Simulation summary

## SnLiN [#186]
r2SCAN+rVV10 results
low-frequency dielectric constant: 17.1

## Bi4O7 [#4]
r2SCAN+rVV10 results
low-frequency dielectric constant: 42.4

## SnNa2S3 [#15]
r2SCAN meta-GGA results
low-frequency dielectric constant: 12.7

## CdCN2 [#166]
r2SCAN+D4 results
low-frequency dielectric constant: 10.8